r²SCAN+rVV10 predicts that La6BiSb2As3 (space group C2/m) has a theoretical band gap of 0.00 eV.
HSE predicts that monoclinic K₂Y₂NpO₆ (space group #12) has a theoretical band gap of 3.61 eV.
HSE predicts that trigonal RbNiIrCl₆ (space group #149) has a theoretical band gap of 3.60 eV.
HSE gives triclinic C₁₄H₁₃CuN₅O₂ (space group #2) a theoretical band gap of 2.76 eV.